TlU2Se6 (space group Immm) | r2SCAN+rVV10 | Tl 6s orbital occupancy per atom 1.9 | band center ε_6s − E_F of occupied Tl states -4.84 eV | Tl 6p orbital occupancy per atom 0.9 | U 6d orbital occupancy per atom 2.5 | U 5f orbital occupancy per atom 2.9 | band center ε_5f − E_F of occupied U states -0.95 eV
LiZn(CO₃)(OH) (space group No. 31) | r²SCAN | V_zz(Li) -0.049 ×10²¹ V/m² | η_Q(Li) 0.78 | absolute value of the nuclear quadrupole coupling constant of lithium 0.047 MHz | highest pure quadrupole resonance frequency of lithium 0.026 MHz | V_zz(Zn) 3.19 ×10²¹ V/m² | η_Q(Zn) 0.49
Ba₂UN₃ (space group No. 67) | r²SCAN | volume 21.3 Å^3/atom
Zr2TaNbGe2 (space group Immm) | r²SCAN | mean interband ε″ (800–2500 nm) 31